1. YNi₂B₂C (I4/mmm), r2SCAN structure: r²SCAN average carrier speed at the Fermi level 4.49 ×10⁵ m/s
2. Nb2C (Pnma), r2SCAN structure, axes b < c < a: GGA-PBEsol average carrier speed at the Fermi level 3.45 ×10⁵ m/s
3. Li₂AuBi (F4̄3m), r2SCAN structure: r²SCAN (remark: the lattice has imaginary phonons at 295 K in one or more functionals) average carrier speed at the Fermi level 9.69 ×10⁵ m/s
4. Y₂Pd₂In (P4/mbm), r2SCAN structure: HSE06 average carrier speed at the Fermi level 5.50 ×10⁵ m/s
5. Y₃PbC (Pm3̄m), r2SCAN structure: LAK average carrier speed at the Fermi level 4.56 ×10⁵ m/s
6. YCu₂Si₂ (I4/mmm), r2SCAN structure: r2SCAN+SOC average carrier speed at the Fermi level 8.33 ×10⁵ m/s
7. Pt₈In₂As (P4/mmm), r2SCAN structure: r²SCAN average carrier speed at the Fermi level 4.37 ×10⁵ m/s
8. LaCu₂Ge₂ (I4/mmm), r2SCAN structure: HSE06 average carrier speed at the Fermi level 9.53 ×10⁵ m/s
9. Cu₂Cd Laves phase (P6₃/mmc), r2SCAN structure: GGA-PBEsol average carrier speed at the Fermi level 9.04 ×10⁵ m/s
10. La₄Pb₃ (I4̄3d), r2SCAN structure: GGA-PBEsol (remark: its Fermi surface is small, so slight doping could change this greatly; it has a gap, or nearly one, in some functional, so may be no metal) average carrier speed at the Fermi level 3.15 ×10⁵ m/s
11. Mg2Cu (Fddd), r2SCAN structure, axes a < b < c: LAK average carrier speed at the Fermi level 9.32 ×10⁵ m/s
12. β-LiSn (I4₁/amd), r2SCAN structure: HSE06 average carrier speed at the Fermi level 10.1 ×10⁵ m/s
13. Li₂AgPb (F4̄3m), r2SCAN structure: LAK average carrier speed at the Fermi level 10.9 ×10⁵ m/s
14. HfOsGe (P-62m), r2SCAN structure: GGA-PBEsol average carrier speed at the Fermi level 5.31 ×10⁵ m/s
15. NaTl (P63/mmc), r2SCAN structure: GGA-PBEsol average carrier speed at the Fermi level 6.31 ×10⁵ m/s
16. PtSbS (P213), r2SCAN structure: r2SCAN+SOC average carrier speed at the Fermi level 3.88 ×10⁵ m/s
17. ZrIn₃ (I4/mmm), r2SCAN structure: HSE06 average carrier speed at the Fermi level 8.60 ×10⁵ m/s
18. Ca₅Pt₃ (I4/mcm), r2SCAN structure: LAK average carrier speed at the Fermi level 5.01 ×10⁵ m/s
19. CsAuCl₃ (Pm3̄m), r2SCAN structure: r2SCAN+SOC (remark: without dispersion, so weakly bound layers or chains may lie too far apart) average carrier speed at the Fermi level 8.74 ×10⁵ m/s
20. ScCd3 (P63/mmc), r2SCAN structure: r2SCAN+SOC average carrier speed at the Fermi level 5.80 ×10⁵ m/s
21. PtIn2 (Fm-3m), r2SCAN structure: r²SCAN average carrier speed at the Fermi level 12.3 ×10⁵ m/s
22. Ca₅Pt₂ (C2/c), r2SCAN structure, axes b < c < a: r²SCAN average carrier speed at the Fermi level 4.01 ×10⁵ m/s
23. Hf₃Ni₄Ge₄ (Immm), r2SCAN structure, axes a < b < c: GGA-PBEsol average carrier speed at the Fermi level 3.57 ×10⁵ m/s
24. Cu₂HgSnTe₄ (I4̄2m), r2SCAN structure: GGA-PBEsol (remark: without dispersion, so weakly bound layers or chains may lie too far apart; its Fermi surface is small, so slight doping could change this greatly; it has a gap, or nearly one, in some functional, so may be no metal) average carrier speed at the Fermi level 4.01 ×10⁵ m/s
25. AuCd3 (P63cm), r2SCAN structure: HSE06 average carrier speed at the Fermi level 13.7 ×10⁵ m/s
26. NbPt3 (P21/m), r2SCAN structure, axes a < b < c: r²SCAN average carrier speed at the Fermi level 3.79 ×10⁵ m/s
27. PtGa (P2₁3), r2SCAN structure: r2SCAN+SOC average carrier speed at the Fermi level 5.15 ×10⁵ m/s
28. Li₅Tl₂ (R3̄m), r2SCAN structure: r²SCAN average carrier speed at the Fermi level 8.79 ×10⁵ m/s
29. BaMgGe (P4/nmm), r2SCAN structure: LAK (remark: its Fermi surface is small, so slight doping could change this greatly) average carrier speed at the Fermi level 4.71 ×10⁵ m/s
30. ThCr2Si2-type BaRu₂As₂ (I4/mmm), r2SCAN structure: r2SCAN+SOC average carrier speed at the Fermi level 4.79 ×10⁵ m/s
31. tetragonal WSi₂ (I4/mmm), r2SCAN structure: GGA-PBEsol average carrier speed at the Fermi level 7.38 ×10⁵ m/s
32. SrNiGe2 (Cmcm), r2SCAN structure, axes c < a < b: r2SCAN+SOC average carrier speed at the Fermi level 5.77 ×10⁵ m/s